First-principles data

We ran GGA-PBEsol on Ce2ThO6 (Immm) and found that its average fractional linewidth Γ/ω at T = 300 K from the phonon BTE with PBEsol force constants is 2.2 %, its PBEsol Boltzmann-transport lattice thermal conductivity κl along the lowest-κ direction at 300 K is 9.36 W/m·K, its lattice thermal conductivity anisotropy κ_max/κ_min at 300 K (PBEsol, BTE) is 1.15, its κL in the highest-conductivity direction (BTE, PBEsol, 300 K) is 10.76 W/m·K, its thermal-conductivity-weighted median phonon mean free path Λ50 at 300 K (Boltzmann transport, PBEsol) is 22.7 nm and its PBEsol-BTE mean phonon thermal conductivity at 300 K neglecting phonon-isotope scattering is 10.15 W/m·K.
We ran Boltzmann equation in PBEsol on elpasolite (dipotassium sodium aluminum hexafluoride) (temperature: 300) and found that its average fractional linewidth Γ/ω at T = 300 K from the phonon BTE with PBEsol force constants is 13.7 %.
When filled skutterudite CeFe4P12 (Im-3) (temperature: 300) is calculated with GGA-PBEsol, the average fractional linewidth Γ/ω at T = 300 K from the phonon BTE with PBEsol force constants is 0.3 % and the relative contribution of four-phonon processes to the scattering of heat-carrying modes at 300 K, from the Boltzmann transport equation with the PBEsol functional is 3 %.
We ran GGA-PBEsol on Sc2SeS2 (Immm) and found that its average fractional linewidth Γ/ω at T = 300 K from the phonon BTE with PBEsol force constants is 1.8 %, its smallest eigenvalue of the κ_lat tensor at T = 300 K (PBEsol) is 6.32 W/m·K, its lattice thermal conductivity anisotropy ratio (max/min) at 300 K in PBEsol is 1.8, its κL in the highest-conductivity direction (BTE, PBEsol, 300 K) is 11.37 W/m·K, its thermal-conductivity-weighted median phonon mean free path Λ50 at 300 K (Boltzmann transport, PBEsol) is 29.7 nm and its PBEsol-BTE mean phonon thermal conductivity at 300 K neglecting phonon-isotope scattering is 9.15 W/m·K.
When Rh2O3 (R-3c) is calculated with GGA-PBEsol, the average fractional linewidth Γ/ω at T = 300 K from the phonon BTE with PBEsol force constants is 0.4 %, the smallest eigenvalue of the κ_lat tensor at T = 300 K (PBEsol) is 61.92 W/m·K, the lattice thermal conductivity anisotropy ratio (max/min) at 300 K in PBEsol is 1.0, the κL in the highest-conductivity direction (BTE, PBEsol, 300 K) is 63.64 W/m·K, the thermal-conductivity-weighted median phonon mean free path Λ50 at 300 K (Boltzmann transport, PBEsol) is 148.6 nm and the PBEsol-BTE mean phonon thermal conductivity at 300 K neglecting phonon-isotope scattering is 62.53 W/m·K.
When beta-PtO2 (Pnnm) is calculated with GGA-PBEsol, the average fractional linewidth Γ/ω at T = 300 K from the phonon BTE with PBEsol force constants is 0.3 %, the smallest eigenvalue of the κ_lat tensor at T = 300 K (PBEsol) is 92.95 W/m·K, the lattice thermal conductivity anisotropy ratio (max/min) at 300 K in PBEsol is 2.2, the κL in the highest-conductivity direction (BTE, PBEsol, 300 K) is 208.93 W/m·K, the thermal-conductivity-weighted median phonon mean free path Λ50 at 300 K (Boltzmann transport, PBEsol) is 165.6 nm and the PBEsol-BTE mean phonon thermal conductivity at 300 K neglecting phonon-isotope scattering is 141.64 W/m·K.
When IrAsSe (P213) is calculated with GGA-PBEsol, the average fractional linewidth Γ/ω at T = 300 K from the phonon BTE with PBEsol force constants is 0.2 %, the PBEsol Boltzmann-transport lattice thermal conductivity κl along the lowest-κ direction at 300 K is 28.22 W/m·K, the lattice thermal conductivity anisotropy κ_max/κ_min at 300 K (PBEsol, BTE) is 1.00, the κL in the highest-conductivity direction (BTE, PBEsol, 300 K) is 28.22 W/m·K, the thermal-conductivity-weighted median phonon mean free path Λ50 at 300 K (Boltzmann transport, PBEsol) is 168.6 nm and the PBEsol-BTE mean phonon thermal conductivity at 300 K neglecting phonon-isotope scattering is 29.08 W/m·K.
We ran GGA-PBEsol on LiCu2VSe4 (P-42m) and found that its average fractional linewidth Γ/ω at T = 300 K from the phonon BTE with PBEsol force constants is 2.0 %, its smallest eigenvalue of the κ_lat tensor at T = 300 K (PBEsol) is 2.65 W/m·K, its lattice thermal conductivity anisotropy ratio (max/min) at 300 K in PBEsol is 2.7, its κL in the highest-conductivity direction (BTE, PBEsol, 300 K) is 7.20 W/m·K, its thermal-conductivity-weighted median phonon mean free path Λ50 at 300 K (Boltzmann transport, PBEsol) is 71.5 nm and its PBEsol-BTE mean phonon thermal conductivity at 300 K neglecting phonon-isotope scattering is 5.78 W/m·K.